First-principles data

r2SCAN run on tetragonal VFe3 (space group I4/mmm, #139), constrained to the VPt3 lattice (remark: doubtful) finished: single-crystal elastic constant C33 = 10.85 GPa, single-crystal elastic constant C44 = -98.77 GPa, largest atomic spin magnetic moment = 3.005 Bohr magnetons
vdW-DF run on tetragonal Ta2CrRu (space group P4/mmm, #123) finished: formation energy per atom = -0.3 eV atom⁻¹
mTASK run on tetragonal Cd5OTe4 (space group I-4m2, #119) finished: reciprocal of the direction-averaged inverse hole effective mass = 0.774 m0
PBEsol run on rhombohedral Mg2CdZn4O7 (space group R3m, #160), -4.5% uniaxial deformation along [0001] finished: reciprocal of the direction-averaged inverse hole effective mass = 0.540 m0, energy difference ΔE with respect to the unstrained lattice = 13.48 meV/atom, axial stress under uniaxial loading (tensile positive) = -7.235 GPa
rev-vdW-DF2 run on Cu2MoSe4 (space group I-42m) finished: E_onset (α = 10 μm⁻¹) = 1.448 eV, reflectance at 589 nm = 40.02 %, optical constant n at 589 nm = 3.785, 589 nm extinction coefficient = 1.531, optical constant n at 193 nm = 2.124, 193 nm extinction coefficient = 1.445
LDA run on MgC2 (space group P42/mnm), -1.5% biaxial strain in the (100) plane finished: calculated band gap = 2.4 eV
MACE-MPA-0 (machine-learned potential) run on rhombohedral Mg2Sn5S5Se2 (space group R3m, #160), ε_biax = -2.4% in the (10-10) plane finished: mean atomic volume = 23 Å3/atom
GLLB-SC run on monoclinic BaSiSe3 (space group C2/m, #12) (remark: doubtful) finished: reciprocal of the direction-averaged inverse hole effective mass = 1.201 m0
r2SCAN+SOC run on WRh (space group Pmma) finished: DOS within ~0.4 eV of EF = 0.551 states/eV per atom
MACE-MPA-0 (machine-learned potential) run on Na2ThP2 (space group P-3m1) finished: single-crystal elastic constant C44 = 30.68 GPa, Voigt-Reuss-Hill Poisson ratio ν_VRH = 0.255, polycrystalline P-wave velocity = 4.229 km/s, transverse sound velocity vt of the polycrystalline aggregate = 2.425 km/s, Debye temperature from elastic constants = 275.0 K
r2SCAN run on Mg2GeS4 (space group P-3m1), on the lattice of Mg2SiS4 finished: Debye temperature from elastic constants = 397.6 K
mTASK run on tetragonal LaVNO (space group P4/mmm, #123) finished: total magnetic moment per atom = 0.0 μ_B/atom